{"compound": "wurtzite aluminum nitride", "system": "Ni_{Al} defect, charge -2, spin 1/2, about Cs symmetry, nucleus: N with 3 Al at 1.81 to 1.83 Å and 1 Ni at 2.07 Å, 2.07 Å from the atom with the most spin, mean of 2 alike", "method": "DD-PBE0 on HSE06 geometries", "remark": "the sign means little, as η is near 1", "¹⁴N NQCC [MHz]": 0.43}